{"formula": "Si7C", "sg": "Amm2", "case": "+3.38% shear strain between [100] and [001]", "xc": "vdW-DF-cx", "density of states N(E) averaged over approximately E_F ± 0.2 eV [states/eV per atom]": 0.102, "E_strained − E_unstrained [meV per atom]": 4.718, "τ [GPa]": 2.508}
{"formula": "NbRuIrCo intermetallic", "sg": "Pmmm", "case": "at 1.5 GPa", "xc": "optB88-vdW", "calculated band gap E_g [eV]": 0.00}
{"formula": "cesium scandium selenide (CsScSe2)", "sg": "R-3m", "xc": "SevenNet-l3i5 (machine-learned potential)", "cell volume per atom [Å^3/atom]": 29.8}
{"formula": "zirconium palladium phosphide (Zr3Pd4P4)", "sg": "I-42m", "xc": "MS1", "density of states N(E) averaged over approximately E_F ± 0.4 eV [states/eV per atom]": 0.278}
{"formula": "Sr2MnSnO6", "sg": "I4/m", "case": "+2.4% biaxial strain in the (001) plane, other dimensions held", "xc": "DD-r²SCANH", "magnetic moment per atom [μB/atom]": 0.30}
{"formula": "niobium nickel silicide (NbNi2Si2)", "sg": "I4/mmm", "xc": "BLYP", "density of states N(E) averaged over approximately E_F ± 0.2 eV [states/eV per atom]": 0.605}
{"formula": "copper cadmium gallium selenide (CuCd2GaSe4)", "sg": "I-4", "case": "-3.6% biaxial strain in the (110) plane, other dimensions held", "xc": "GGA-PBEsol", "E_strained − E_unstrained [meV per atom]": 29.40, "mean in-plane stress (negative in compression) [GPa]": -5.726}
{"formula": "Er2SbSe", "sg": "R-3m", "xc": "mBEEF", "density of states N(E) averaged over approximately E_F ± 0.2 eV [states/eV per atom]": 2.553, "average v_F [10⁵ m/s]": 0.332, "spin polarization P close to the Fermi level [%]": -98.60, "largest atomic spin magnetic moment [Bohr magnetons]": 2.326}
{"formula": "K5AuI3Br", "sg": "Cm", "xc": "r²SCAN", "static ε_r": 5.3}
{"formula": "ordered In0.6Al0.4P0.8Sb0.2", "sg": "Imm2", "case": "on the lattice of In3Al2As4Sb", "xc": "r²SCAN", "minimum optical phonon frequency ω_min at the Γ point (imaginary modes negative) [cm^-1]": 47.91}
{"formula": "cesium lithium scandium bromide (CsLi2ScBr6)", "sg": "R-3", "xc": "GGA-PBEsol", "bulk modulus B_0 [GPa]": 14}
{"formula": "hexagonal diamond Si", "case": "+4.5% shear strain between [1-100] and [0001]", "xc": "HSE", "average distance from each atom to its closest neighbor [Å]": 2.341, "d_min(Si–first shell) [Å]": 2.339, "distance from silicon to the furthest atom in its first coordination sphere [Å]": 2.369}